DFT-r2SCAN predicts that TlGeSbI6 (P312) has a hole mass (harmonic mean over directions) of 0.445 m_e.

DFT-PBEsol predicts that CaMgHgF$_6$ (#44) (remark: doubtful) has a hole mass (harmonic mean over directions) of 3.841 m_e.

r²SCAN+D3(BJ) gives Zn5OSe4 (I-4m2) a hole mass (harmonic mean over directions) of 0.319 m_e.

DFT-r2SCAN gives Cd$_6$ZnSe$_3$Te$_4$ (#160) a hole mass (harmonic mean over directions) of 0.278 m_e.